## tetragonal Ag₂CuPSe₄ [I4̄]
MACE-MPA-0 (machine-learned potential) results
formation energy from the elements: -0.13 eV per atom

## orthorhombic AlB₃P₂Bi₂ [Cmm2]
DFT-LDA results
V/N: 17.3 Å^3/atom

## tetragonal MoCuZn₂ [P4/mmm]
r²SCAN+SOC results
formation energy from the elements: -0.01 eV per atom

## tetragonal Mg₄AgCu [I422]
r²SCAN results
formation energy from the elements: -0.10 eV per atom

## hexagonal ordered Ba₀.₂₅Ca₀.₇₅Se [P6₃/mmc]
GGA-PBEsol results
bulk modulus: 48 GPa

## cubic TiCoCuSn [F4̄3m]
r²SCAN results
V/N: 14.2 Å^3/atom

## cubic ZrCo₃B [Pm3̄m]
GAM results
bulk modulus: 216 GPa

## tetragonal Hf₃Zn₂In [P4/mmm], [001] axis strained uniaxially by +0.5%
GGA-PBEsol results
lowest q = 0 optical phonon frequency ν_opt (minus sign if imaginary): 62.79 cm⁻¹

## TaW3Ag2 [Cmmm]
GGA-PBEsol results
remark: without LO-TO splitting
highest Γ-point phonon frequency: 209 cm⁻¹

## rhombohedral AuVO₃ [R3̄]
r²SCAN results
formation energy from the elements: -1.53 eV per atom

## zinc-blende GaAs [F-43m]
AFQMC results
bulk modulus: 83 GPa
experiment: bulk modulus 74.7 GPa

## tetragonal MgAl₂Se₄ [I4̄2m], +3% (001) biaxial strain, out-of-plane dimension fixed
DD-r²SCANH results
calculated direct gap E_g,dir: 3.628 eV